{"formula": "gas-phase reaction V(OMe)4 → VH(OMe)3 + HCHO", "xc": "CCSD(T)//PBE0-D3(BJ)", "remark": "not checked against measurements", "ΔrH(298 K) [kJ/mol]": 221.6}
{"formula": "vacuum-separated HfO₂ (-101) slab containing 8 cation layers and constructed from the monoclinic structure (space group P21/c)", "case": "per face and per 35 Å² cell: 1 O exchanged, each for 2 F", "xc": "r²SCAN+rVV10", "remark": "not checked against measurements", "surface energy γ (mean of both faces, relative to the crystal and free HF and H2O at 0 K) [J/m²]": 0.5, "total energy referenced to the monoclinic (P21/c) bulk crystal and isolated HF and H₂O at T = 0 K [meV per cation]": 140.3, "ΔE per O → 2 F exchange vs. the bare slab (HF in, H₂O out, negative if favorable) [eV]": -2.883, "absolute vacuum-level difference between the two surfaces [eV]": 0.00, "ΔIP vs. bare film (bulk VBM reference, mean of both surfaces) [eV]": 1.68}
{"formula": "gas-phase reaction Cd(OEt)2 → Cd(OEt) + OEt", "xc": "PBE0-D3(BJ)", "remark": "not checked against measurements", "bond strength as the dissociation enthalpy at T = 298 K [kJ/mol]": 258.0, "entropy of reaction at 298 K and 1 bar [J/(mol K)]": 190}
{"formula": "free pair of neutral yttrium and technetium atoms", "case": "unrestricted formalism, lowest electronic state obtained", "xc": "scalar-relativistic r²SCAN", "remark": "spin-contaminated, so the true ground state's may differ", "number of unpaired electrons (nα − nβ) at r = 0.4 Å": 0.00, "number of unpaired electrons (nα − nβ) at r = 0.45 Å": 0.00, "number of unpaired electrons (nα − nβ) at r = 0.5 Å": 0.00}
{"formula": "a 6-atom Ru cluster on a free monolayer of MoS2, with one top S in 16 missing", "case": "lowest form found, unreacted with the surface", "xc": "HSE06+D3(BJ)//r²SCAN+rVV10", "remark": "the same calculation in r2SCAN+rVV10 missed its lab check", "binding energy per atom relative to free atoms (positive = bound) [eV]": 4.08}
{"formula": "thermal ALD of IrAl on Al/Ir-terminated IrAl(110) from Ir(acac)3, then Al(N(CH3)2)3, then H2", "case": "doses: 10 Pa for 2 s then 100 Pa for 10 s then 100 Pa for 10 s, with 5 s purges, acac: acetylacetonate", "xc": "a mean-field microkinetic model on rev-vdW-DF2 (worse than guessing on published processes)", "remark": "this model missed its lab check; the model has no sink for the precursor's carbon, so any that stays limits growth; no growth of IrAl, with solid Al2O3 favoured; that may be false, as this functional puts deposition too far uphill; not yet steady", "net number of Al atoms deposited per unit area per cycle at 200 °C [atoms/nm²]": 0.027, "net number of Ir atoms deposited per unit area per cycle at 200 °C [atoms/nm²]": 0.00}
{"formula": "dried a-SiO₂ with strained, exposed Si atoms and 1.4 free OH groups per nm²", "case": "O atom (in C5H13AlO; bonded to C and Al, and to Si of the surface) of reacted AlMe2(OiPr) (inserted into a surface Si-O bond), adsorbed at a surface density of 0.69 × 10¹⁴ per cm²", "xc": "r²SCAN ΔSCF on r²SCAN+rVV10 geometries", "remark": "its lab check passed, but had no case like this; one small patch, and a learned potential made the glass; the surface is metastable, as it has a lower form; other products may be lower", "EB(O 1s) (adsorbate-free surface E_vac = 0, calibrated to one experimental line) [eV]": 539.21, "ΔEB(O 1s) relative to the substrate line [eV]": 1.04, "initial-state term of ΔEB(O 1s) relative to the substrate line [eV]": 1.34, "final-state term of ΔEB(O 1s) relative to the substrate peak [eV]": -0.30}
{"formula": "the aqueous cleavage of the Si-N bond of Si(NH2)3-NHSiH3 (a cluster model of silicon nitride) by acetic acid", "case": "3 further explicit waters, etchant at 1 mol/L, associative path", "xc": "ωB97M-V/SMD//B3LYP-D4", "remark": "this method missed its lab check; probably overstates the barrier, as another protonated group would leave first; ωB97M-V's Si-N barriers are far below those from measured etch rates", "Gibbs energy of activation at 25 °C taken as the largest increase from the reactants or any preceding minimum on or off the reaction path [kJ/mol]": 91.5, "log10(k_Eyring/s⁻¹) per bond at 25 °C with 1 mol/L etchant": -3.2}
{"formula": "a shorted capacitor of polar (Pca21) Hf0.5Zr0.5O2 (001) between Ti-ended TiN(111) electrodes", "case": "8 cation planes thick, ordered alloy, rock-salt TiN strained to fit the film, abrupt single-domain model, polarization counted from cubic fluorite, polarized from bottom to top, with one O vacancy between cation planes 7 and 8 from the bottom, on a site that is threefold in the bulk, one per 79 Å², neutral cell, planes counted from the interface that the polarization points away from", "xc": "r²SCAN+rVV10", "remark": "not checked against measurements; the film became distorted at an interface", "band shift due to the defect at cation plane 7, relative to EF [eV]": 0.23, "band shift due to the defect at cation plane 8, relative to EF [eV]": 0.17}
{"formula": "hydrogen-passivated Si(100)-2×1 surface with a single H on every dimer atom", "case": "Al atom (in C4H10AlO; bonded to O and C, and to Si of the surface) of the adsorbed product of the step Si-H* + AlMe2(OiPr) → Si-AlMe(OiPr)* + CH4, adsorbed at a surface density of 0.85 × 10¹⁴ per cm²", "xc": "r²SCAN ΔSCF on r²SCAN+rVV10 geometries", "remark": "its lab check passed, but had no case like this; its calibration, in a metal, may not carry over; the product may have lower forms", "EB(Al 2p3/2) (adsorbate-free surface E_vac = 0, calibrated to one experimental line) [eV]": 78.16}
{"formula": "layered hexagonal (held flat) Zn0.67Mg0.33O with uncompensated vacancies on 6.25% of the O sites", "case": "stress-free, one quasi-random Zn32Mg16O45 cell", "xc": "DFT-LDA", "remark": "not checked against measurements", "energy above the wurtzite phase [meV per formula unit]": 66.0}
{"formula": "amorphous indium zinc oxide with an atomic In:Zn ratio of 1:2", "case": "O atom (bonded to 1 In and 3 Zn at 1.91 to 2.09 Å), defect-free, melt-quenched sample 2", "xc": "r²SCAN", "remark": "such values missed their lab check; a learned potential made the glass", "NQCC C_Q for ¹⁷O [MHz]": 2.38, "asymmetry parameter of the nuclear quadrupole interaction": 0.24}
{"formula": "splitting of chemisorbed SiH₂CH₃ into adsorbed SiHCH₃ and a hydrogen adatom on Si-terminated NiSi₂(111)", "xc": "harmonic transition-state theory on RPBE//rev-vdW-DF2", "log10 k_fwd (s⁻¹) at 200 °C": 3.5, "log10 k_fwd (s⁻¹) at 300 °C": 5.0, "log10 k_fwd (s⁻¹) at 400 °C": 6.1, "log10 of the backward rate constant in site⁻¹ s⁻¹ at 300 °C and unit coverages": 6.2}
{"formula": "a-InGaZnO₄", "case": "Zn atom (bonded to 4 O; 2.67 Å from the defect) at interstitial H (charge +1; as a hydroxyl; nearest metals Zn at 2.3 Å, Zn at 2.6 Å, Zn at 2.6 Å, Zn at 2.7 Å and Ga at 2.8 Å)", "xc": "HSE06 on r²SCAN geometries", "remark": "such values missed their lab check; a learned potential made the glass", "⁶⁷Zn NQCC (C_Q) [MHz]": 29.5}
{"formula": "[In(C₄H₄O₆)(OH)(H₂O)₂] in aqueous solution", "case": "octahedral, singlet, ligand bound by 1 alcohol OH and 2 carboxyl O, protonated at alcohol O and coordinated alcohol O; ligand, in any protonation state: L-tartrate", "xc": "ωB97M-V/SMD//B3LYP-D4 with 12 explicit outer waters", "Σq_IAO(outer H2O) [e]": 0.20}
{"formula": "divanadium nitride", "sg": "#162", "case": "interstitial hydrogen (Hᵢ) diffusion", "xc": "PBEsol on rescaled r²SCAN geometries", "remark": "not checked against measurements; reaching this path from the most stable site may cost more", "diffusion barrier in the (001) plane without zero-point correction [eV]": 0.73, "migration energy Em within the (001) plane including r2SCAN ZPE [eV]": 0.78}
{"formula": "clean C54-TiSi₂(001)", "case": "reaction [CH3O]* + Ru(tmm)(CO)3 → [CH3O]Ru(tmm)(CO)2* + CO (Ru(tmm)(CO)3 = tricarbonyl(trimethylenemethane)ruthenium) at a full inhibitor layer of trimethoxy(propyl)silane (bound by Si(nPr)(OMe)3 → SiC5H13O2* + CH3O*; 1.3 per nm²), 1.57 nm² periodic slab model", "xc": "r²SCAN+rVV10", "remark": "not checked against measurements; other bonds change too; the by-product is still bonded; the slab has a lower form", "relative energy of the intermediate still holding the byproduct (separated reactants = 0) [eV]": 0.13}
{"formula": "wurtzite AlN", "sg": "P63mc", "case": "Pt on Al's site, neutral, 3 unpaired electrons, 1e20 defects/cm³, averaged over directions", "xc": "r²SCAN + T-matrix and Boltzmann transport", "remark": "this method missed its lab check; leaves out scattering by the defect's spin or reorientation", "κL at 200 K [W/mK]": 149, "κL at 400 K [W/mK]": 101, "κL at 600 K [W/mK]": 75.0}
{"formula": "unsupported 8-cation-layer (011) slab cleaved from ferroelectric o-ZrO₂ (Pca21)", "case": "[001] polar axis, 1 N per 38 Å² cell replacing O on the positive side, each paired with one H⁺ added to the negative side", "xc": "r²SCAN on r²SCAN+rVV10 geometries", "remark": "not checked against measurements", "surface energy γ (mean of both faces, relative to the crystal and free NH3 and H2O at 0 K) [J/m²]": 1.8, "total energy referenced to the monoclinic (P21/c) bulk crystal and isolated NH₃ and H₂O at T = 0 K [meV per cation]": 582.0, "energy of the parent bulk crystal relative to the bulk monoclinic (P21/c) phase [meV per cation]": 50.0}
{"formula": "hydroxylated α-Al2O3(0001), with 15.3 bridging OH per nm²", "case": "reaction O-H* + BCl3 → O-BCl2* + HCl (first ligand exchange), 1.37 nm² cell", "xc": "transition-state theory on ωB97M-V//r²SCAN+rVV10", "remark": "r2SCAN+rVV10 missed its lab check on barriers; the products lie above the transition state", "log10 k_ads→TS (k in s⁻¹) at 100 °C": 8.3, "log10 k_ads→TS (k in s⁻¹) at 200 °C": 9.2, "log10 k_ads→TS (k in s⁻¹) at 300 °C": 9.9, "log10 k_ads→TS (k in s⁻¹) at 400 °C": 10.3}
{"formula": "C15 Mo₂Zr", "case": "r2SCAN lattice parameters and atomic positions", "xc": "HSE", "product of bulk resistivity and electron mean free path, ρ₀λ, for constant mean free path [×10⁻¹⁶ Ω m²]": 12.9}
{"formula": "Ru(0001) (clean surface)", "case": "C atom (in CO; bonded to O, and to Ru of the surface; one of 2 alike) of the adsorbed product of the step Co(C5H5)(CO)* → Co(C5H5)* + CO* (earlier: CoCp(CO)2 dissociates at its bond to CO), adsorbed at a surface density of 0.99 × 10¹⁴ per cm²", "xc": "RPBE ΔSCF on r²SCAN+rVV10 geometries", "remark": "not checked against measurements; not fully relaxed in its magnetic state; may be in another magnetic state; the product may have lower forms", "XPS chemical shift of C 1s from C bonded to O and Co in gas-phase cyclopentadienylcobalt dicarbonyl, with the work function of the surface before adsorption added [eV]": -2.22}
{"formula": "F_i defect in amorphous In-Ga oxide, cation ratio In:Ga = 3:1", "case": "site occupied as fluoride at defect charge -1, F shared by two In cations 2.20 and 2.25 Å away, electron chemical potential at the CBM, ½F₂ reference state", "xc": "r²SCAN", "remark": "a learned potential made the glass; not checked against measurements; one site in one model", "formation energy in charge state -1 [eV]": -3.03}
{"formula": "Ti-site-substituted BaTiO₃ in the perovskite structure (3 Sn per 8 f.u.)", "case": "one SQS realization, zero-stress geometry, s.g. Cm", "xc": "DD-PBE0 on r²SCAN+rVV10 geometries", "remark": "not checked against measurements", "computed band gap Eg [eV]": 4.4}